Computed values

Ni4Au [I4/m] / r2SCAN / saturation magnetic polarisation Js: 0.56 T / electron spin polarisation at εF: -77 % [expt.: Ni0.8Au0.2 (alloy, fcc, Fm-3m): saturation magnetisation 0.225 T (298 K, 1150 Å thick film, VSM)]
BaPd2SnSe4 [I-42m], 119Sn Mössbauer spectrum / r²SCAN+rVV10 / isomeric shift of Sn referred to CaSnO3 or SnO2: 2.09 mm/s / Sn Mössbauer ΔEQ: 0.19 mm/s / Vzz(Sn): -2.29 ×10²¹ V/m² / EFG asymmetry parameter η at the Sn site: 0.00